clean α-Al<sub>2</sub>O<sub>3</sub>(0001), surface Al atom (bonded to 3 O, and to Br of the adsorbate; 0.5 Å above the adsorbate-free surface's top heavy atom) beside reacted HBr (split into Br (on Al) and H (on O)), surface coverage 0.73 nm⁻² | r²SCAN ΔSCF on r²SCAN+rVV10 geometries (remark: its lab check passed, but had no case like this; its calibration, in a metal, may not carry over; other products may be lower) | BE(Al 2p3/2) relative to E<sub>vac</sub> of the surface prior to adsorption (single-line experimental calibration) 78.70 eV